Calculated properties

| crystal | symmetry | system | method | result |
|---|---|---|---|---|
| Ru3Ni | P4/mmm | - | PBEsol | lowest optical phonon at the zone centre (negative if imaginary) 144.7 cm⁻¹ |
| O (oxygen) | Cmcm | input structure in space group P-1 | LDA | volume 10 Å³/atom |
| Cd3HgZn3S7 | R3m | - | HSE06 | computed smallest direct gap 1.708 eV |
| PdPtSi2 | P4mm | +0.5% uniaxial strain along [100] | r2SCAN | density of states within about 0.2 eV of the Fermi level 0.180 states/eV per atom; mean Fermi velocity 7.646 10⁵ m/s; energy relative to the unstrained cell 0.144 meV/atom; uniaxial stress, positive in tension 0.572 GPa |
| CH₄N₂Te | Pnma | - | HSE06+D3 | computed smallest direct gap 3.723 eV |
| Ru₃GaGe₂ | P6₃/mmc | - | r²SCAN+SOC | density of states within about 0.4 eV of the Fermi level 1.135 states/eV per atom |
| CuTlTe₂ | P-4m2 | - | BEEF-vdW | shear modulus (Hill average) 13.07 GPa; Young's modulus (Hill average) 34.61 GPa; elastic constant C11 53.47 GPa; elastic constant C12 17.66 GPa; elastic constant C13 27.50 GPa; elastic constant C33 43.33 GPa |
| HfTiSiGe | P2₁/m | under biaxial strain of +1.6% in the (001) plane | r2SCAN | longest distance from Si to its first shell of neighbours 2.847 Å; strain normal to the (001) plane -1.409 % |